Simulation summary

EAM (force field) gives Cu₂PdPt₈ in #12 a lowest optical phonon at the zone centre (negative if imaginary) of 75.53 cm⁻¹.
r²SCAN gives substitutional Pd on the Au site (PdAu) in AuRh₃Y₂ in #166 (substitution level 1/4) a density of states within about 0.4 eV of the Fermi level of 0.731 states/eV per atom.
HSEsol gives the (10-10) surface of TiNi2Si6 in P-3m1 (6.4 Å film) a density of states within about 0.2 eV of the Fermi level of 0.396 states/eV per atom.
PBEsol+D3 predicts that Cd₃Mg₃SSe₅ in #8 has a calculated band gap of 1.57 eV.